{"compound": "MgCd2Se2Te(11-20) slab", "space_group": "P3m1, #156", "system": "4.4 Å thick film", "method": "PBEsol", "surface energy [J/m2]": 0.3}
{"compound": "WPt3(10-10) slab", "space_group": "P63/mmc, #194", "system": "9.5 Å thick film", "method": "PBEsol", "surface energy [J/m2]": 2.1}
{"compound": "half-Heusler LuPtSb(1 1 0) slab", "space_group": "F-43m, #216", "system": "11.4 Å thick film", "method": "MACE-MPA-0 (machine-learned potential)", "surface energy [J/m2]": 1.1}
{"compound": "Sc3BC3(1 1 0) slab", "space_group": "P4/mmm, #123", "system": "4.7 Å thick film", "method": "PET-OMat-S (machine-learned potential)", "surface energy [J/m2]": 1.1}
{"compound": "Co8In(0 0 1) slab", "space_group": "I4/mmm, #139", "system": "3.6 Å thick film", "method": "HSE06", "remark": "doubtful: it includes the strain energy of another functional's geometry", "surface energy [J/m2]": 1.5}
{"compound": "KAu3Sn3(1 0 0) slab", "space_group": "Pmmn, #59", "system": "4.7 Å thick film", "method": "HSE12s", "remark": "doubtful: it includes the strain energy of another functional's geometry", "surface energy [J/m2]": 0.4}
{"compound": "BaScAuTe3(0 1 0) slab", "space_group": "P21/m, #11", "system": "13.0 Å thick film", "method": "mBEEF", "remark": "doubtful: it includes the strain energy of another functional's geometry", "surface energy [J/m2]": 0.4}
{"compound": "PtPd3Ni4(1 0 0) slab", "space_group": "I4/mmm, #139", "system": "5.7 Å thick film", "method": "PET-OMat-S (machine-learned potential)", "surface energy [J/m2]": 1.9}
{"compound": "Nb4Mo(1 1 0) slab", "space_group": "I4/m, #87", "system": "15.4 Å thick film", "method": "mBEEF", "remark": "doubtful: it includes the strain energy of another functional's geometry", "surface energy [J/m2]": 2.4}
{"compound": "dibarium nitride(10-11) slab", "space_group": "R-3m, #166", "system": "13.4 Å thick film", "method": "PBEsol", "surface energy [J/m2]": 0.3}
{"compound": "Ba3MnN3", "space_group": "P63/m", "system": "(0001) surface, 10.9 Å film", "method": "r²SCAN", "surface energy [J/m2]": 0.5}
{"compound": "NbNi3", "space_group": "Pmmn", "system": "(001) surface, 4.5 Å film", "method": "HSE06", "remark": "doubtful: it includes the strain energy of another functional's geometry", "surface energy [J/m2]": 2.7}